Computed values

glassy Si₄O₅N₂, one HCl molecule, lowest-energy solute site in one amorphous cell, centred 2.81 Å from the nearest atom of the solute-free host, minimum solute–host separation r(H–O) = 1.69 Å by r²SCAN on r²SCAN+rVV10 geometries (remark: not checked against measurements; a learned potential made the glass; for the intact gas, which may also react with the glass) => incorporation energy relative to the isolated gas species (negative if bound) 0.09 eV
sp²-bonded a-BN, one Kr atom, lowest-energy solute site in one amorphous cell, centred 3.13 Å from the nearest atom of the solute-free host, minimum solute–host separation r(Kr–B) = 3.16 Å by r²SCAN on r²SCAN+rVV10 geometries (remark: not checked against measurements; the glass is a bond-switching model) => incorporation energy relative to the isolated gas species (negative if bound) 0.08 eV
extra Mo atom in amorphous SiOₓ with x = 1.5, for q = 0, averaged over cells with only the lowest-energy site of each counted by DD-PBE0 on r²SCAN geometries (remark: not checked against measurements; the glass is a bond-switching model) => E_sol (ref. free Mo atom) -1.63 eV
hydrogenated amorphous silicon nitride (SiN:H) with 20% H (modelled as Si44N62H26), one NH3 molecule, at one cell's lowest site, centred 2 Å from the nearest atom of the undisturbed glass, closest contact N to H 1.86 Å by r²SCAN on r²SCAN+rVV10 geometries (remark: not checked against measurements; the glass is a bond-switching model; for the intact gas, which may also react with the glass) => incorporation energy relative to the isolated gas species (negative if bound) -0.52 eV